{"formula": "(111) face of TiN with NH filling all positions of the missing next nitrogen layer", "case": "Cl atom (in Cl3Ti; bonded to Ti; accepting an H bond from N; Cl-Ti 2.43 Å) of the adsorbed product of the step N-H* + TiCl4 → N-TiCl3* + HCl, adsorbate coverage of 1.08 per nm²", "xc": "r²SCAN ΔSCF on r²SCAN+rVV10 geometries", "remark": "its lab check passed, but had no case like this; an idealized termination; the product may have lower forms", "Cl 2p3/2 binding energy (referenced to the Fermi level, calibrated to one measured line) [eV]": 197.53}
{"formula": "complex of one oxygen vacancy and 2 hydrogen atoms near the a-SiO2/a-InGaZnO4 interface", "case": "0.3 Å from interface 1 on the amorphous SiO2 side", "xc": "HSE06", "remark": "one site in one model; one charge is only metastable; this method missed its lab check", "thermodynamic charge-state transition energy (+2/+1) measured from the valence band top of amorphous InGaZnO4 [eV]": 5.91, "thermodynamic charge-state transition energy (+2/0) measured from the valence band top of amorphous InGaZnO4 [eV]": 3.40}
{"formula": "amorphous In-Ga-Zn oxide (In:Ga:Zn = 1:3:2)", "case": "O atom (bonded to 2 Ga and 1 Zn; 3.58 Å from the defect) at an O vacancy holding one H (charge -1; as H on metal; the missing O was bonded to 2 In and 1 Ga; nearest metals In at 1.4 Å, In at 1.8 Å, Ga at 2.3 Å, Zn at 3.4 Å and Zn at 3.4 Å)", "xc": "r2SCAN", "remark": "not checked against measurements; a learned potential made the glass; metals trap two of the electrons, and in HSE06 such forms are almost never as stable as charge +1; without the cell's charged background, about 0.2 eV higher per unit of positive charge; with the core hole its sign may differ", "O 1s binding energy shift without final-state effects, relative to the O average in the defect-free film [eV]": 0.08, "initial-state contribution to the O 1s binding energy shift, referenced to the same atom with no defect present [eV]": 0.03}
{"formula": "ZrSiO4", "sg": "I4_1/amd, No. 141", "case": "Vac_{Si}, charge -1, spin 1/2, about C1 symmetry, nucleus: O with 2 Zr at 1.95 to 1.96 Å, 2.52 Å from the atom with the most spin", "xc": "DD-PBE0 on HSE06 geometries", "remark": "the state is in doubt", "¹⁷O isotropic hyperfine coupling constant [MHz]": -15.2, "¹⁷O anisotropic HFCC A_aniso (A∥ = A_iso + 2A_aniso) [MHz]": -4.68, "¹⁷O nuclear quadrupole coupling e²Qq/h [MHz]": 0.56, "atomic spin population (Voronoi partitioning) [electrons]": 0.026}